r2SCAN+SOC predicts that FePdP (P4/nmm) has a density of states within about 0.2 eV of the Fermi level of 0.571 states/eV per atom, a largest spin moment on one atom of 1.062 μB and a largest orbital moment on one atom, in size of 0.016 μB.

AM05 gives CaAl3Zn (I4mm, no. 107) a density of states within about 0.2 eV of the Fermi level of 0.203 states/eV per atom.

DFT-PBEsol gives AuRhCu2 (P4/mmm, no. 123) a density of states within about 0.2 eV of the Fermi level of 0.758 states/eV per atom, a mean Fermi velocity of 3.412 10⁵ m/s, a shear modulus (Hill average) of 44.17 GPa, a Young's modulus (Hill average) of 123.2 GPa, an elastic constant C11 of 278.4 GPa and an elastic constant C12 of 128.3 GPa.

DFT-PBEsol gives TiNiCu (I4mm, no. 107) a density of states within about 0.2 eV of the Fermi level of 0.477 states/eV per atom and a mean Fermi velocity of 3.488 10⁵ m/s.

optB88-vdW predicts that ordered GaP0.5Sb0.5 (P3m1, no. 156) (uniaxial ε_[1-100] = +1%, ε_⊥ = 0) has a density of states within about 0.2 eV of the Fermi level of 0.043 states/eV per atom.

rMS-RPBEl gives CaCu4In (F-43m, no. 216) a density of states within about 0.2 eV of the Fermi level of 0.478 states/eV per atom.

r2SCAN+rVV10+SOC predicts that SnTe (P6_3mc, no. 186) has a density of states within about 0.2 eV of the Fermi level of 0.062 states/eV per atom.

DFT-r2SCAN predicts that TaNb3AsBi3 (Pmm2) (-2.4% uniaxial strain along [010]) has a density of states within about 0.2 eV of the Fermi level of 0.261 states/eV per atom, an energy relative to the unstrained cell of 4.341 meV/atom and a uniaxial stress, positive in tension of -2.620 GPa.

v2-sregTM gives ordered ZnS0.2Se0.4Te0.4 (I4mm, no. 107) a density of states within about 0.2 eV of the Fermi level of 0.158 states/eV per atom.

DFT-HSE06 gives Y2Pt3PdGa2 (P3m1, no. 156) a density of states within about 0.2 eV of the Fermi level of 0.398 states/eV per atom.

DFT (LDA) gives La3In2Ga (P-3m1, no. 164) a density of states within about 0.2 eV of the Fermi level of 0.588 states/eV per atom.

DFT-PBEsol gives Sc2InS (R-3m) a density of states within about 0.2 eV of the Fermi level of 0.485 states/eV per atom, a mean Fermi velocity of 4.277 10⁵ m/s, a shear modulus (Hill average) of 45.73 GPa, a Young's modulus (Hill average) of 115.7 GPa, an elastic constant C11 of 142.2 GPa and an elastic constant C12 of 36.16 GPa.

HSE12 predicts that Mg2Pd3Sn (P-3m1, no. 164) has a density of states within about 0.2 eV of the Fermi level of 0.285 states/eV per atom.

SG4 predicts that Nb5Ru (Cmmm, no. 65) has a density of states within about 0.2 eV of the Fermi level of 0.739 states/eV per atom.

r2SCAN+rVV10+SOC gives CaPdAl6 (P4/mmm, no. 123) a density of states within about 0.2 eV of the Fermi level of 0.278 states/eV per atom.

DFT-HSE06 predicts that YTiSe (P4/nmm, no. 129) has a density of states within about 0.2 eV of the Fermi level of 0.213 states/eV per atom, a spin polarisation near the Fermi level of -38.89 %, a shear modulus (Hill average) of 51.57 GPa, a Young's modulus (Hill average) of 127.3 GPa, an elastic constant C11 of 140.3 GPa and an elastic constant C12 of 82.04 GPa.